Calculated properties

At the r2SCAN+rVV10 level, the (010) FePt₃V₂ surface [No. 65] (d_slab = 17.0 Å) (remark: not the ground state; doubtful) shows a net spin moment of 0.64 μB/atom.
At the DFT (PBEsol) level, the (101̄0) Ca₃Ga₃Ge₂Mn surface [No. 189] (d_slab = 18.1 Å) shows a net spin moment of 0.37 μB/atom.
At the HSE06 hybrid DFT level, NaSe₂Tb [No. 166] shows a net spin moment of 1.50 μB/atom.
At the HSE06 hybrid DFT level, the (110) AlCoRhZn surface [No. 216] (d_slab = 4.1 Å) shows a net spin moment of 0.50 μB/atom.